Simulation summary

We ran transition-state theory on r2SCAN+rVV10 on Mo/Cu(110) (single adatom, 3% biaxial compression) (remark: not checked against measurements; the adatom is metastable, as it's lower once it enters or rearranges the surface; the adatom is partly embedded, or the surface buckles under it) and found that its rate constant k_hop(25 °C) per path, second easiest direction is 4.8e-09 s⁻¹, its rate constant k_hop(100 °C) per path, second easiest direction is 8.7e-05 s⁻¹, its rate constant k_hop(250 °C) per path, second easiest direction is 6.3 s⁻¹ and its rate constant k_hop(400 °C) per path, second easiest direction is 3100 s⁻¹.

When a Pt monomer on bare AlN(10-10) is calculated with transition-state theory on PBEsol with r2SCAN+rVV10's prefactor (remark: the same calculation in r2SCAN+rVV10 missed its lab check on barriers), the rate constant k_hop(25 °C) per path, second easiest direction is 6.7e-15 s⁻¹, the rate constant k_hop(100 °C) per path, second easiest direction is 1.5e-09 s⁻¹, the rate constant k_hop(250 °C) per path, second easiest direction is 0.0020 s⁻¹ and the rate constant k_hop(400 °C) per path, second easiest direction is 4.8 s⁻¹.

We ran transition-state theory on PBEsol on a single Cu adatom on Mo(100) (remark: the same calculation in r2SCAN+rVV10 missed its lab check on barriers) and found that its rate constant k_hop(25 °C) per path, second easiest direction is 0.0061 s⁻¹, its rate constant k_hop(100 °C) per path, second easiest direction is 6.0 s⁻¹, its rate constant k_hop(250 °C) per path, second easiest direction is 15000 s⁻¹ and its rate constant k_hop(400 °C) per path, second easiest direction is 1.2e+06 s⁻¹.

We ran transition-state theory on rev-vdW-DF2 with r2SCAN+rVV10's prefactor on an Ir monomer on bare GaN(10-10) (remark: the same calculation in r2SCAN+rVV10 missed its lab check on barriers; assumes that the spin changes freely along the path) and found that its rate constant k_hop(25 °C) per path, second easiest direction is 2.5e-17 s⁻¹, its rate constant k_hop(100 °C) per path, second easiest direction is 1.8e-11 s⁻¹, its rate constant k_hop(250 °C) per path, second easiest direction is 8.7e-05 s⁻¹ and its rate constant k_hop(400 °C) per path, second easiest direction is 0.44 s⁻¹.

When a single Co adatom on bare NiSi(010), in the setting Pnma, whose b is the shortest axis is calculated with transition-state theory on r2SCAN+rVV10 (remark: this method missed its lab check on barriers; functionals disagree on its spin; the thin slab distorts; the surface is metastable, as it has a lower form; the prefactor is assumed, and may be tenfold off), the rate constant k_hop(25 °C) per path, second easiest direction is 2.7e-21 s⁻¹, the rate constant k_hop(100 °C) per path, second easiest direction is 1.5e-14 s⁻¹, the rate constant k_hop(250 °C) per path, second easiest direction is 6.8e-07 s⁻¹ and the rate constant k_hop(400 °C) per path, second easiest direction is 0.012 s⁻¹.